Computed values

compound & system & functional & remark & bulk-to-segregation-site energy difference for the solute, substitutional in bulk TiN as reference (negative = exothermic segregation) [eV] \\
\hline
Al substituting for Ti at the Σ3 (112)[1-10] symmetric tilt grain boundary in rock-salt TiN & Ti substitutional site, 1.8 Å off the boundary plane, 1 solute/0.88 nm² & DFT-r2SCAN & not checked against measurements & 0.19 \\